Calculations on the gas-phase reaction In(OMe)3 + NH3 → In(NH2)(OMe)2 + MeOH with ωB97M-V//PBE0-D3(BJ) in PySCF (remark: not checked against measurements) yield a reaction enthalpy change, ΔH_rxn (298 K) of 6.6 kJ/mol. Calculations on the gas-phase reaction ZrCl3(NEtMe) → ZrCl3(NHMe) + C2H4 with ωB97M(2)//PBE0-D3(BJ) (remark: not checked against measurements) yield a reaction enthalpy change, ΔH_rxn (298 K) of 93.6 kJ/mol. Calculations on the gas-phase reaction RhF3 + H2 → RhHF2 + HF with PBE0-D3(BJ) (remark: not checked against measurements) yield a reaction enthalpy change, ΔH_rxn (298 K) of -91.3 kJ/mol and an entropy of reaction, ΔS_rxn (T = 298 K, P = 1 bar) of 18 J/(mol K). Calculations on the gas-phase reaction SiH2Cl2 + HF → SiH2FCl + HCl with CCSD(T)//PBE0-D3(BJ) yield a reaction enthalpy change, ΔH_rxn (298 K) of -46.5 kJ/mol. Calculations on the gas-phase insertion WH2Cp2 + SiH2 → WH(SiH3)Cp2 with r²SCAN-D4//ωB97X-D3(BJ) (remark: the same calculation in ωB97M-V missed its lab check on transition metals' reaction enthalpies) yield an enthalpy change from reactants to products at 298 K of -275.7 kJ/mol. With r²SCAN-D4//PBE0-D3(BJ), we obtain for the gas-phase reaction WCl5 → WCl4 + Cl (remark: spin-orbit coupling is treated only roughly) a molar enthalpy of reaction at 298 K of 281.3 kJ/mol. With r²SCAN-D4//ωB97X-D3(BJ), we obtain for the gas-phase ligand exchange Pt(MeCp)(CH3)3 + AlH(CH3)2 → PtH(MeCp)(CH3)2 + Al(CH3)3 (remark: not checked against measurements) an enthalpy change from reactants to products at 298 K of -58.5 kJ/mol. Calculations on the gas-phase reaction SeHI → Se + HI with ωB97M(2)//PBE0-D3(BJ) (remark: not checked against measurements; spin-orbit coupling is treated only roughly) yield a reaction enthalpy change, ΔH_rxn (298 K) of 189.8 kJ/mol. Calculations on the gas-phase reaction Ru(acac)3 → Ru(acac)2 + acac (acac: acetylacetonate) with optB88-vdW//PBE0-D3(BJ) (remark: not checked against measurements) yield a molar enthalpy of reaction at 298 K of 338.6 kJ/mol. With r²SCAN-D4//ωB97X-D3(BJ), we obtain for the gas-phase oxidative addition PtCl2(CO) + HI → PtHCl2I(CO) (remark: the same calculation in ωB97M-V missed its lab check on transition metals' reaction enthalpies; a species has a lower, rearranged form) an enthalpy change from reactants to products at 298 K of -45.2 kJ/mol. Calculations on the gas-phase reaction As(iPr)3 → AsH(iPr)2 + propene with ωB97M(2)//PBE0-D3(BJ) (remark: not checked against measurements) yield a reaction enthalpy change, ΔH_rxn (298 K) of 91.4 kJ/mol. Calculations on the bimolecular gas-phase exchange Rh(CH2CHCH2)3 + AlH3 → RhH(CH2CHCH2)2 + AlH2(CH2CHCH2) with ωB97M-V//ωB97X-D3(BJ) (remark: not checked against measurements) yield an enthalpy change from reactants to products at 298 K of 0.4 kJ/mol, a Gibbs free energy of reaction at 100 °C and 1 bar of -16.8 kJ/mol, a Gibbs free energy of reaction at 200 °C and 1 bar of -21.4 kJ/mol, a Gibbs free energy of reaction at 300 °C and 1 bar of -25.9 kJ/mol and a Gibbs free energy of reaction at 400 °C and 1 bar of -30.5 kJ/mol. With PBE0-D3(BJ)//ωB97X-D3(BJ), we obtain for the bimolecular gas-phase exchange WF6 + Al(CH3)3 → W(CH3)F5 + Al(CH3)2F (remark: not checked against measurements) an enthalpy change from reactants to products at 298 K of -26.2 kJ/mol. Calculations on the gas-phase reaction In(OEt) → InH + MeCHO with ωB97M(2)//PBE0-D3(BJ) (remark: not checked against measurements) yield a reaction enthalpy change, ΔH_rxn (298 K) of 165.3 kJ/mol. With ωB97M-V//PBE0-D3(BJ), we obtain for the gas-phase reaction ZnCl(NEtMe) → ZnCl(NHMe) + C2H4 (remark: not checked against measurements) a reaction enthalpy change, ΔH_rxn (298 K) of 82.7 kJ/mol, a Gibbs free energy change of the reaction at 298 K and 1 bar of 33 kJ/mol, a Gibbs free energy change of the reaction at 500 K and 1 bar of -2 kJ/mol and a Gibbs free energy change of the reaction at 700 K and 1 bar of -37 kJ/mol. With ωB97M(2)//PBE0-D3(BJ), we obtain for the gas-phase reaction Y(NEt2)3 + H2O → Y(NEt2)2(OH) + HNEt2 (remark: not checked against measurements) a reaction enthalpy change, ΔH_rxn (298 K) of -67.6 kJ/mol. Calculations on the gas-phase reaction Al(N(CH3)2)2(Me-amd) → AlH(N(CH3)2)(Me-amd) + CH3NCH2 (Me-amd: N,N'-dimethylacetamidinate) with CCSD(T)//PBE0-D3(BJ) (remark: not checked against measurements) yield a molar enthalpy of reaction at 298 K of 161.9 kJ/mol. With r²SCAN-D4//ωB97X-D3(BJ), we obtain for the gas-phase reaction HfCpCl3 + Si(OCH3)(OSiH3)3 → Hf(OSi(OSiH3)3)CpCl2 + CH3Cl (second reactant: a molecular model of a methoxy group; surface modeled: silica) (remark: not checked against measurements) an enthalpy change from reactants to products at 298 K of -28.8 kJ/mol. With ωB97M-V//ωB97X-D3(BJ), we obtain for the gas-phase reaction Ru(EtCp)2 + Si(NH2)4 → Ru(NHSi(NH2)3)(EtCp) + EtCpH (second reactant: a molecular model of an amino group; surface modeled: silicon nitride; EtCpH: 1-ethylcyclopentadiene) (remark: not checked against measurements; the new group bends back onto the metal, which a surface may not allow) an enthalpy change from reactants to products at 298 K of 208.3 kJ/mol, a Gibbs free energy of reaction at 100 °C and 1 bar of 194.1 kJ/mol, a Gibbs free energy of reaction at 200 °C and 1 bar of 191.0 kJ/mol, a Gibbs free energy of reaction at 300 °C and 1 bar of 188.2 kJ/mol and a Gibbs free energy of reaction at 400 °C and 1 bar of 185.4 kJ/mol. With r²SCAN-D4//ωB97X-D3(BJ), we obtain for TaI5 + CH3OH → Ta(CH3O)I4 + HI (gas-phase protonolysis) (remark: the same calculation in ωB97M-V missed its lab check on transition metals' reaction enthalpies) an enthalpy change from reactants to products at 298 K of -60.7 kJ/mol. Calculations on the gas-phase addition VOCl3 + HCl → V(OH)Cl4 with r²SCAN-D4//ωB97X-D3(BJ) (remark: not checked against measurements) yield an enthalpy change from reactants to products at 298 K of 66.2 kJ/mol. With ωB97M-V//PBE0-D3(BJ), we obtain for the gas-phase reaction AlH3 + NH3 → AlH2(NH2) + H2 (remark: not checked against measurements) a reaction enthalpy change, ΔH_rxn (298 K) of -89.6 kJ/mol, a Gibbs free energy change of the reaction at 298 K and 1 bar of -84 kJ/mol, a Gibbs free energy change of the reaction at 500 K and 1 bar of -82 kJ/mol and a Gibbs free energy change of the reaction at 700 K and 1 bar of -80 kJ/mol. With PBE0-D3(BJ), we obtain for the gas-phase reaction IrHF2 → IrF + HF (remark: not checked against measurements; spin-orbit coupling is treated only roughly) a reaction enthalpy change, ΔH_rxn (298 K) of 213.6 kJ/mol and an entropy of reaction, ΔS_rxn (T = 298 K, P = 1 bar) of 123 J/(mol K). Calculations on the gas-phase reaction NbMe5 + H2O → NbMe4(OH) + CH4 with CCSD(T)//PBE0-D3(BJ) (remark: not checked against measurements) yield a reaction enthalpy change, ΔH_rxn (298 K) of -160.4 kJ/mol. Calculations on the gas-phase reaction Ga(OtBu)3 → Ga(OH)(OtBu)2 + Me2C=CH2 with ωB97M(2)//PBE0-D3(BJ) (remark: not checked against measurements) yield a reaction enthalpy change, ΔH_rxn (298 K) of 66.8 kJ/mol. Calculations on TiF4 + HCOOH → Ti(HCOO)F3 + HF (gas-phase protonolysis) with PBE0-D3(BJ)//ωB97X-D3(BJ) (remark: the same calculation in ωB97M-V missed its lab check on transition metals' reaction enthalpies) yield an enthalpy change from reactants to products at 298 K of 40.0 kJ/mol. With CCSD(T)//PBE0-D3(BJ), we obtain for the gas-phase reaction ZnCl2 + HF → ZnFCl + HCl (remark: not checked against measurements) a reaction enthalpy change, ΔH_rxn (298 K) of 59.9 kJ/mol. Calculations on the gas-phase abstraction WH2Cp2 + Cl → WHCp2 + HCl with PBE0-D3(BJ)//ωB97X-D3(BJ) (remark: the same calculation in ωB97M-V missed its lab check on transition metals' reaction enthalpies; strong spin-orbit coupling is left out) yield an enthalpy change from reactants to products at 298 K of -126.7 kJ/mol. With CCSD(T)//ωB97X-D3(BJ), we obtain for the homogeneous gas-phase silylation step RuCl4 + Si2H6 → Ru(SiH3)Cl3 + SiH3Cl (remark: not checked against measurements; a ground state's spin is unsure; a species has a lower, rearranged form) an enthalpy change from reactants to products at 298 K of -141.5 kJ/mol. With CCSD(T)//PBE0-D3(BJ), we obtain for the gas-phase reaction MoCl4(NCMe)2 + H2 → MoHCl3(NCMe)2 + HCl (NCMe: acetonitrile) (remark: not checked against measurements) a reaction enthalpy change, ΔH_rxn (298 K) of 92.3 kJ/mol. Calculations on the gas-phase reaction Al(Me-amd)(CH3)2 → Al(Me-amd) + C2H6 (Me-amd: N,N'-dimethylacetamidinate) with ωB97M-V//PBE0-D3(BJ) (remark: not checked against measurements) yield a molar enthalpy of reaction at 298 K of 181.5 kJ/mol. Calculations on the gas-phase silylation WH2Cp2 + SiH2Cl2 → WH(SiHCl2)Cp2 + H2 with ωB97M-V//ωB97X-D3(BJ) (remark: not checked against measurements) yield an enthalpy change from reactants to products at 298 K of -63.6 kJ/mol, a Gibbs free energy of reaction at 100 °C and 1 bar of -45.3 kJ/mol, a Gibbs free energy of reaction at 200 °C and 1 bar of -40.2 kJ/mol, a Gibbs free energy of reaction at 300 °C and 1 bar of -35.3 kJ/mol and a Gibbs free energy of reaction at 400 °C and 1 bar of -30.5 kJ/mol.